Calculated properties

PtZr2S6 (P-3m1), ε_[1-100] = +3%, uniaxial by r2SCAN+D3(BJ) -> lowest ω_opt(Γ) (< 0 if imaginary) 26.72 1/cm
ThAg2K2S4 (C2/m), ε_[100] = +1.6%, uniaxial by PBEsol -> lowest ω_opt(Γ) (< 0 if imaginary) 61.23 1/cm
Ga2Au2CaSr (P-3m1) by HSE06 -> lowest ω_opt(Γ) (< 0 if imaginary) 58.22 1/cm
Ga3InAs2Sb2 (R3m), +3% isotropic strain within the (11-20) plane by PET-OMat-S (machine-learned potential) -> lowest ω_opt(Γ) (< 0 if imaginary) 23.35 1/cm
GaPSe4 (P-42c), pressure: 0.5 GPa by r2SCAN+D3(BJ) -> lowest ω_opt(Γ) (< 0 if imaginary) 48.65 1/cm
CuPtRhTa (F-43m) by PBEsol -> lowest ω_opt(Γ) (< 0 if imaginary) 132.9 1/cm
A15 Cr3Si, -1.2% isotropic strain within the (001) plane by HSE06 -> lowest ω_opt(Γ) (< 0 if imaginary) 225.6 1/cm
Zn2In4Ca (I4/mmm) by MACE-MPA-0 (machine-learned potential) -> lowest ω_opt(Γ) (< 0 if imaginary) -31.03 1/cm
InKO2 (P6_3/mmc), -1% isotropic strain within the (11-20) plane by r2SCAN+D4 -> lowest ω_opt(Γ) (< 0 if imaginary) 57.66 1/cm, average electronic part of the relative permittivity 3.599, orientationally averaged refractive index in the long-wavelength limit 1.897
GdBr2I (Cmcm) by PBEsol -> lowest ω_opt(Γ) (< 0 if imaginary) 48.95 1/cm
ZnCs4P2 (R-3m), -1.6% isotropic strain within the (0001) plane by r²SCAN -> lowest ω_opt(Γ) (< 0 if imaginary) 35.28 1/cm, average electronic part of the relative permittivity 4.659, orientationally averaged refractive index in the long-wavelength limit 2.158
Na2SiS3 (Cmc2_1), lattice parameters set to Ag2SiS3 values by r2SCAN+D3(BJ)-ATM -> lowest ω_opt(Γ) (< 0 if imaginary) -36.66 1/cm, average electronic part of the relative permittivity 3.727, orientationally averaged refractive index in the long-wavelength limit 1.931
ReNb3S8 (R3m) by r2SCAN+D3(BJ) -> lowest ω_opt(Γ) (< 0 if imaginary) 133.4 1/cm
Sc2Te3 (R-3c) by PBEsol -> lowest ω_opt(Γ) (< 0 if imaginary) 55.01 1/cm, directionally averaged lattice thermal conductivity κ_L at 300 K 3.207 W/m·K, lattice thermal conductivity perpendicular to the c axis at 300 K 2.520 W/m·K, κ_L along the c axis at 300 K 4.580 W/m·K, direction-averaged lattice contribution to the thermal conductivity at 300 K with every element isotopically pure 3.251 W/m·K
Al2InP2Sb (Cm) by PET-OMAD-S (machine-learned potential) -> lowest ω_opt(Γ) (< 0 if imaginary) 63.46 1/cm, directionally averaged lattice thermal conductivity κ_L at 300 K 17.98 W/m·K, direction-averaged lattice contribution to the thermal conductivity at 300 K with every element isotopically pure 18.09 W/m·K
ZnHgCd4Te6 (P3m1) by PBEsol -> lowest ω_opt(Γ) (< 0 if imaginary) 17.00 1/cm